1. the gas-phase abstraction MoI4 + H → MoI3 + HI: ωB97X-D3(BJ) reaction entropy at 298 K and 1 bar 57.6 J/(mol K), zero-point contribution to the reaction enthalpy 11.9 kJ/mol
2. reaction Ru(PhEt)* → Ru* + PhEt* on Ru(10-15), PhEt: ethylbenzene: rev-vdW-DF2 (remark: the barrier may be too low, as DFT didn't follow the whole path) Ru-C distance in the transition state (breaking bond) 3.13 Å, magnitude of the transition state's imaginary frequency (rigid slab) 19 cm-1, net Bader charge on the adsorbate in the transition state -0.52 e, zero-point correction to the forward barrier -0.05 eV